First-principles data

According to GGA-PBE, HfSe2 (#225) has a density of 7.909 g/cc, a mean nearest-neighbor separation of 2.841 Å, a lattice parameter a of 6.562 Å and an average Se-site bond length (4 nearest neighbors) of 2.841 Å. In experiments on HfSe2 (P-3m1), the density is 7.46 g/cm³.

According to GGA-PBE, CaSrH4 (#31) has a density of 2.714 g/cc, a mean nearest-neighbor separation of 2.360 Å, a lattice parameter a of 3.730 Å, a b of 6.142 Å, a lattice parameter c of 7.037 Å and an average Sr-site bond length (9 nearest neighbors) of 2.539 Å.

According to GGA-PBEsol, Sb2GaPAs2 (#44) has a density of 5.127 g/cc, a mean nearest-neighbor separation of 2.553 Å, a lattice parameter a of 3.897 Å, a b of 3.930 Å, a lattice parameter c of 20.89 Å and an average Sb-site bond length (4 nearest neighbors) of 2.740 Å.

According to PBE+D3(BJ), W2V2S7Se (Pm) has a density of 6.209 g/cc, a mean nearest-neighbor separation of 2.384 Å, a lattice parameter a of 5.477 Å, a b of 3.164 Å, a lattice parameter c of 11.93 Å and a conventional unit cell angle β of 90.02 °.